{"compound": "YTiC", "space_group": "P4/nmm", "system": "keeping the YTiO lattice", "method": "DFT-LDA", "density of states within about 0.2 eV of the Fermi energy [states/eV per atom]": 0.887}
{"compound": "V₃Zn₄", "space_group": "P6/mmm", "method": "r²SCAN", "density of states within about 0.2 eV of the Fermi energy [states/eV per atom]": 0.619}
{"compound": "YZn₃", "space_group": "Pm3̄m", "method": "TM", "density of states within about 0.2 eV of the Fermi energy [states/eV per atom]": 0.777, "mean magnitude of the group velocity on the Fermi surface [10⁵ m/s]": 5.038}
{"compound": "B19 TiPt", "space_group": "Pmma", "system": "+1% (001) biaxial strain", "method": "rev-vdW-DF2", "density of states within about 0.2 eV of the Fermi energy [states/eV per atom]": 1.025, "mean magnitude of the group velocity on the Fermi surface [10⁵ m/s]": 3.294}
{"compound": "AgNiZn2", "space_group": "P4/mmm", "method": "HSE03", "density of states within about 0.2 eV of the Fermi energy [states/eV per atom]": 0.381, "mean magnitude of the group velocity on the Fermi surface [10⁵ m/s]": 7.885}
{"compound": "FePt₂Ni", "space_group": "P4/mmm", "system": "+0.5% (001) biaxial strain", "method": "HSE03", "density of states within about 0.2 eV of the Fermi energy [states/eV per atom]": 0.313, "spin polarisation in the vicinity of the Fermi level [%]": -47.36, "largest local magnetic moment (spin contribution) [Bohr magnetons]": 3.747, "strain energy [meV per atom]": 0.665, "⟨σ∥⟩ (tension positive) [GPa]": 1.508}
{"compound": "Ca2La4Ge2ON", "space_group": "I4/mmm", "method": "r²SCAN", "density of states within about 0.2 eV of the Fermi energy [states/eV per atom]": 0.626}
{"compound": "SrCa₂Ga₄", "space_group": "Immm", "system": "+2.4% (001) biaxial strain", "method": "r2SCAN+D4", "density of states within about 0.2 eV of the Fermi energy [states/eV per atom]": 0.546, "strain energy [meV per atom]": 7.657, "⟨σ∥⟩ (tension positive) [GPa]": 1.808}
{"compound": "AgAuSn", "space_group": "R3̄m", "method": "r2SCAN+SOC", "density of states within about 0.2 eV of the Fermi energy [states/eV per atom]": 0.290}
{"compound": "BaYIn₂", "space_group": "P4/mmm", "method": "WC", "density of states within about 0.2 eV of the Fermi energy [states/eV per atom]": 0.718, "mean magnitude of the group velocity on the Fermi surface [10⁵ m/s]": 4.218}
{"compound": "LaCuP₂", "space_group": "I4̄m2", "method": "HSE", "density of states within about 0.2 eV of the Fermi energy [states/eV per atom]": 0.158, "mean magnitude of the group velocity on the Fermi surface [10⁵ m/s]": 6.180}
{"compound": "MgNbGa2", "space_group": "P4/mmm", "system": "on the lattice of MgZrGa2", "method": "SOGGA", "density of states within about 0.2 eV of the Fermi energy [states/eV per atom]": 0.579, "mean magnitude of the group velocity on the Fermi surface [10⁵ m/s]": 5.128}
{"compound": "Mn₂FeSi", "space_group": "P4/mmm", "method": "GGA-PBEsol", "density of states within about 0.2 eV of the Fermi energy [states/eV per atom]": 0.929, "mean magnitude of the group velocity on the Fermi surface [10⁵ m/s]": 2.762, "spin polarisation in the vicinity of the Fermi level [%]": -14.11, "arithmetic mean of the Voigt and Reuss shear moduli [GPa]": 125.2, "Young's modulus E in the Hill approximation [GPa]": 323.1, "C11 [GPa]": 430.5}
{"compound": "Ti2SiPTe2", "space_group": "P-4m2", "system": "on the lattice of Hf2SiPTe2", "method": "r2SCAN-L", "density of states within about 0.2 eV of the Fermi energy [states/eV per atom]": 0.330}
{"compound": "germanium ditelluride", "space_group": "P4₂/mnm", "method": "SCAN", "density of states within about 0.2 eV of the Fermi energy [states/eV per atom]": 0.833}
{"compound": "BaLa₃Pd", "space_group": "Pm3̄m", "method": "TPSS", "density of states within about 0.2 eV of the Fermi energy [states/eV per atom]": 2.320}
{"compound": "CrB₃", "space_group": "R3̄m", "method": "HSE", "remark": "doubtful: the average over energy may be far from the value at the Fermi level itself, and can even change the other way", "density of states within about 0.2 eV of the Fermi energy [states/eV per atom]": 0.048}
{"compound": "NiAs-type AlP", "space_group": "P63/mmc", "system": "at 2 GPa", "method": "OFR2", "density of states within about 0.2 eV of the Fermi energy [states/eV per atom]": 0.149}
{"compound": "TiIn", "space_group": "Pmma", "method": "DFT-LDA", "remark": "doubtful: the average over energy may be far from the value at the Fermi level itself, and can even change the other way", "density of states within about 0.2 eV of the Fermi energy [states/eV per atom]": 1.154}
{"compound": "La₂Ge₂Se", "space_group": "R3̄m", "system": "keeping the La₂Ge₂Te lattice", "method": "r2SCAN+SOC", "density of states within about 0.2 eV of the Fermi energy [states/eV per atom]": 0.378}
{"compound": "Ni₂SnSb", "space_group": "P6̄m2", "system": "+2.4% (0001) biaxial strain", "method": "DFT-LDA", "density of states within about 0.2 eV of the Fermi energy [states/eV per atom]": 0.511, "mean magnitude of the group velocity on the Fermi surface [10⁵ m/s]": 6.490}
{"compound": "dizirconium carbide", "space_group": "P3̄m1", "system": "keeping the Ta₂C lattice", "method": "optB88-vdW", "density of states within about 0.2 eV of the Fermi energy [states/eV per atom]": 0.727, "mean magnitude of the group velocity on the Fermi surface [10⁵ m/s]": 3.406}
{"compound": "PtAg", "space_group": "R3̄m", "system": "keeping the PtPd lattice", "method": "TASK", "density of states within about 0.2 eV of the Fermi energy [states/eV per atom]": 0.333, "mean magnitude of the group velocity on the Fermi surface [10⁵ m/s]": 9.780}
{"compound": "Ti3N", "space_group": "P6322", "method": "GGA-PBEsol", "density of states within about 0.2 eV of the Fermi energy [states/eV per atom]": 0.579, "arithmetic mean of the Voigt and Reuss shear moduli [GPa]": 76.09, "Young's modulus E in the Hill approximation [GPa]": 198.6, "C11 [GPa]": 264.6, "C12 [GPa]": 134.7, "C13 [GPa]": 102.4}
{"compound": "Ca₂MgGa₃", "space_group": "R3̄m", "system": "keeping the Ca₂MgAl₃ lattice", "method": "vdW-DF3-opt1", "density of states within about 0.2 eV of the Fermi energy [states/eV per atom]": 0.491}
{"compound": "Ca₂AgAl₇", "space_group": "P4mm", "method": "DFT-LDA", "density of states within about 0.2 eV of the Fermi energy [states/eV per atom]": 0.223}
{"compound": "GaAl₃N₃As", "space_group": "R3m", "method": "GGA-PBEsol", "density of states within about 0.2 eV of the Fermi energy [states/eV per atom]": 0.167}
{"compound": "Lu₂Ga", "space_group": "I4/mmm", "method": "SCAN", "density of states within about 0.2 eV of the Fermi energy [states/eV per atom]": 0.670, "mean magnitude of the group velocity on the Fermi surface [10⁵ m/s]": 3.631}
{"compound": "Y₂Ru₂GeSi", "space_group": "P4mm", "system": "4 GPa", "method": "r²SCAN", "density of states within about 0.2 eV of the Fermi energy [states/eV per atom]": 0.600}
{"compound": "Mn₂FePb", "space_group": "P4/mmm", "method": "vdW-DF-cx", "density of states within about 0.2 eV of the Fermi energy [states/eV per atom]": 0.819, "mean magnitude of the group velocity on the Fermi surface [10⁵ m/s]": 1.829, "spin polarisation in the vicinity of the Fermi level [%]": -29.74, "largest local magnetic moment (spin contribution) [Bohr magnetons]": 2.848}
{"compound": "SnSiC", "space_group": "P3̄m1", "system": "uniaxially strained by +1.5% along [11̄00]", "method": "rVV10", "density of states within about 0.2 eV of the Fermi energy [states/eV per atom]": 0.106}
{"compound": "TaGe", "space_group": "Pnma", "method": "GGA-PBEsol", "density of states within about 0.2 eV of the Fermi energy [states/eV per atom]": 0.707}